Computed values

Compound  Space group  System  Functional  Remark  Result
P in place of one Co atom in the top plane of the ferromagnetic Co(0001) surface  -  -  r2SCAN+rVV10 on rescaled rev-vdW-DF2 geometries  the same calculation in rev-vdW-DF2 missed its lab check on pure metals  formation energy of substitutional P on the Co site relative to PH₃(g) − 3/2 H₂(g) and ferromagnetic Co(s) -1.81 eV; solute segregation energy (zero at the corresponding site 4.0 Å deep, negative where this site is more stable) -1.20 eV
zeta-Nb₂O₅  -  Mo interstitial defect  DD-RSH-CAM  a lower state may be missing; the guest may have taken a host atom's site; less sure for a partly filled d or f shell; this method missed its lab check  (5+/3+) CTL above the VBM 3.20 eV; (5+/3+) CTL below the CBM 1.76 eV
CH2CCHCCH adsorbed on Mo(321)  -  -  r2SCAN+rVV10//rev-vdW-DF2  the same calculation in rev-vdW-DF2 missed its lab check on binding energies  harmonic Gibbs free energy of adsorption at 10 Pa and 200 °C -4.91 eV; harmonic Gibbs free energy of adsorption at 10 Pa and 300 °C -4.59 eV; harmonic Gibbs free energy of adsorption at 10 Pa and 400 °C -4.28 eV
O diffusing outward at the Si-terminated (112) surface of MoSi₂ (tetragonal)  -  1.2 O atoms/nm², from its most stable site 2.15 to 4.3 Å deep to that up to 2.15 Å deep  rev-vdW-DF2  not checked against measurements  zero-point-exclusive overall barrier height 0.27 eV; barrier zero-point correction ΔZPE -0.03 eV; pre-exp. factor (300 °C) 8.5e+12 s⁻¹
Ru/o-Hf₀.₅Zr₀.₅O₂/Ru stack in short circuit ((111)-oriented Pca2_1 film, (0001)-oriented metal)  -  6 cation planes thick, ordered alloy, hcp Ru strained to fit the film, abrupt single-domain model, polarization counted from cubic fluorite, with 1/2 O added and 1/2 H added for each outermost cation at its top interface, at the top electrode  r2SCAN+rVV10  this method missed its lab check; includes any change in the interface's bonding  ferroelectric modulation of the electron barrier height (polarisation away from minus towards the electrode) -0.29 eV; change in electron barrier height on polarisation reversal (away from the electrode minus towards it, rescaled to a thick film) -0.26 eV; effective screening length λ -0.036 Å
amorphous Ga-Zn oxide (Ga:Zn = 1:2)  -  Zn atom (bonded to 4 O; 2.78 Å from the defect) at an O vacancy holding one H (charge -1; as H on metal; the missing O was bonded to 2 Ga and 2 Zn; nearest metals Ga at 1.8 Å, Zn at 2.6 Å, Zn at 2.8 Å, Zn at 3.3 Å and Zn at 3.4 Å)  LAK on r2SCAN geometries  such values missed their lab check; a learned potential made the glass; metals trap two of the electrons, and in HSE06 such forms are almost never as stable as charge +1; includes a lasting rearrangement of the glass  zinc-67 quadrupolar coupling C_Q 29.6 MHz
asymmetric 26.5° grain boundary (7 -12 4)/(-13 -6 2) (Σ19) in fcc Rh  -  -  r²SCAN  -  radius of the largest sphere containing no nuclei 2.16 Å
Gd-doped, O-deficient tetragonal ZrO₂ (P42/nmc) with Gd on 6.25% of cation sites and compensating vacancies on 1.56% of O sites  -  clamped to the polar phase's (111) plane at 0% biaxial strain, in its own lowest orientation, one quasi-random Zr30Gd2O63 cell  r2SCAN+rVV10  -  average QTAIM atomic charge of Gd 2.22 e; average QTAIM atomic charge of Zr 2.69 e; average QTAIM atomic charge of O -1.35 e
H–Si(110) (one Si–H bond per top-layer atom)  -  surface Si atom (bonded to 3 Si, and to Mo of the adsorbate; level with the adsorbate-free surface's top heavy atom) beside the adsorbed product of the step Si-H* + MoO2Cl2 → Si-MoO2Cl* + HCl, coverage 0.80 per nm²  PBEsol ΔSCF on r2SCAN+rVV10 geometries  its lab check passed, but had no case like this; the product may have lower forms  Si 2p3/2 XPS peak position on a binding-energy scale zeroed at the adsorbate-free surface's vacuum level and calibrated with one measured line 104.12 eV; silicon 2p3/2 core-electron binding energy shift (ΔCEBE) from the same level in the substrate 0.09 eV
zinc-blende GaAs  F-43m  Sr on Ga's site, charge -1, Sr relaxed off the site  r2SCAN + T-matrix  not checked against measurements; the defect's scattering is probably a little low; a weak resonance can come from the cell's size; rough, as an atom is too loosely held to be harmonic  resonant frequency of phonon–defect scattering 1.0 THz
hydroxylated alpha-phase Al₂O₃ (0001) with 15.3 × 10¹⁴ bridging OH groups per cm²  -  C atom (in C9H21O3Ti; bonded to H, O and 2 C; one of 3 alike) of the adsorbed product of the step O-H* + Ti(OiPr)4 → O-Ti(OiPr)3* + iPrOH, coverage 0.73 per nm²  HSE06 ΔSCF on r2SCAN+rVV10 geometries  its lab check passed, but had no case like this; the product may have lower forms  C 1s XPS peak position on a binding-energy scale zeroed at the adsorbate-free surface's vacuum level and calibrated with one measured line 290.36 eV
gaseous SeH(OiPr)  -  name: hydrido(isopropoxo)selenium  ωB97X-D3(BJ)  -  Se–H distance (center to ligand) 1.475 Å; Se-O internuclear distance 1.786 Å; H–Se–O angle 98 deg
elementary step CCCCC* → CCCC* + C* on the silicon-terminated (011) surface of IrSi (indexed with b < a < c)  -  -  optB88-vdW//rev-vdW-DF2  not checked against measurements  reaction energy relative to isolated adsorbed species, without coadsorbate interactions 0.91 eV
amorphous indium gallium oxide (In:Ga = 1:5 in atomic ratio) with interstitial chlorine  -  Fermi level at the conduction band minimum, against ½Cl2  HISS  a learned potential made the glass; not checked against measurements  SD of E_form over sites (charge state -1) 0.39 eV
RhAl  Pm-3m  unsupported (110) film with a thickness of 0.63 nm, made, 3 atomic layers, with 8 O atoms/nm² adsorbed in an ordered layer on the top face  r²SCAN  -  DOS at EF per conductor atom 0.449 states/(eV atom)
bare Ru(0001)  -  reaction PhPO3H2 → C6H6O3P* + H* (by C-H scission; PhPO3H2 = phenylphosphonic acid), 1.01 nm² cell, gas at 10 Pa  transition-state theory on optB88-vdW//r2SCAN+rVV10  r2SCAN+rVV10 missed its lab check on sticking probabilities; assumes that the H is carried off; with estimated vibrations  log10(net TOF / s⁻¹) at 150 °C, without competing reactions 3.8; log10(net TOF / s⁻¹) at 250 °C, without competing reactions 4.2; log10(net TOF / s⁻¹) at 350 °C, without competing reactions 4.2; log10(net TOF / s⁻¹) at 450 °C, without competing reactions 4.2
a 4-layer stack of InSe in AbbA CaaC AccA CbbC stacking  -  sites lettered from the bottom, anions in capitals  HSE06 on r2SCAN+rVV10 geometries  not checked against measurements  change in average atomic-site electrostatic potential from layer 1 to layer 2 (numbered from the bottom up) 12.9 mV; change in average atomic-site electrostatic potential from layer 2 to layer 3 (numbered from the bottom up) 0.0 mV; change in average atomic-site electrostatic potential from layer 3 to layer 4 (numbered from the bottom up) -12.9 mV
amorphous HfO2 with 6.7 OH per nm²  -  reaction [CH3O3S]* + Hf(NMe2)4 → NMe2* + [CH3O3S]Hf(NMe2)3* (Hf(NMe2)4 = tetrakis(dimethylamido)hafnium) at a full inhibitor layer of methanesulfonic acid (bound by MeSO3H + OH* → CH3SO3* + H2O; 4.2 per nm²), less one molecule per cell,, 1.19 nm² cell, gas at 10 Pa  transition-state theory on rev-vdW-DF2//r2SCAN+rVV10  not checked against measurements; from a constrained structure, not a true saddle; in the adsorbed product the ligand only bridges to the surface; one patch of a glass that a learned potential made; the product can fall back, so it assumes a further step that takes 1 s; the reference layer relaxed to a lower form; with estimated vibrations  log10(net TOF / s⁻¹) at 150 °C, without competing reactions -19.0; log10(net TOF / s⁻¹) at 250 °C, without competing reactions -19.3; log10(net TOF / s⁻¹) at 350 °C, without competing reactions -19.6
Sc-doped wurtzite GaN with Sc on 4.17% of cation sites  -  stress-free, one quasi-random Ga46Sc2N48 cell, single domain  DFT-LDA  not checked against measurements  e33 0.89 C m⁻²; e31 -0.48 C m⁻²; e15 -0.32 C m⁻²; effective thin-film piezoelectric coefficient e31,f -0.72 C m⁻²
hexagonal Laves phase WBe₂  -  r2SCAN structure  r2SCAN with spin–orbit coupling  -  a-axis ρ₀λ figure of merit in the constant-mean-free-path approximation 26.5 ×10⁻¹⁶ Ω m²; ρ₀λ product along c (constant mean free path approximation) 16.7 ×10⁻¹⁶ Ω m²; resistivity scaling figure of merit ρλ (constant-λ approximation, from orientation-averaged σ) 22.2 ×10⁻¹⁶ Ω m²
a free-standing (-111) film of 6 cation layers cut from monoclinic (P21/c) ZrO2  -  bare  r2SCAN+rVV10  not checked against measurements  cation-plane spacing d(1–2), numbered from the outermost plane, mean of top and bottom 3.175 Å; cation-plane spacing d(2–3), numbered from the outermost plane, mean of top and bottom 3.166 Å; cation-plane spacing d(3–4), numbered from the outermost plane, mean of top and bottom 3.167 Å
AlOF in the amorphous phase  -  reaction Al* + 3 F* + Ga(NMe2)3(g) → Al vacancy + AlF2(NMe2)(g) + GaF(NMe2)2(g) at a top Al atom (originally bonded to 4 F and 2 O), in a rebuilt form of the surface, 1.39 nm² cell  rev-vdW-DF2//r2SCAN+rVV10  r2SCAN+rVV10 missed its lab check on which materials etch; one site of one small amorphous model  ΔE_rxn per atom removed (overall reaction) 4.82 eV
NiAl  Pm-3m  randomly distributed Ni vacancies, 11.8 per 100 lattice sites, or 24% of the Ni sites  GGA-PBEsol  -  density of states at the Fermi level 0.38 states/(eV atom)
fourth transition state in the aqueous cleavage of the Si-N bond of Si(NH2)2-NH in the ring Si(NH2)2NH(SiH2NH)3 (a cluster model of silicon nitride) by HF  -  3 further explicit waters, etchant at 1 mol/L, associative path; at this point: Si-N breaks  B3LYP-D4/C-PCM  -  interatomic distance r(Si-N) for the bond to the departing group 2.499 Å; imaginary frequency (absolute value) 127 cm-1